superlattice of alternating (110) layers of perovskite SrTiO3 and CaZrO3, alternating layers 1 and 1 cation planes thick, mechanically free by r²SCAN+rVV10 (remark: not checked against measurements) => total energy minus the combined energy of 0.5 SrTiO3 and 0.5 CaZrO3, each in the perovskite structure 112.7 meV per formula unit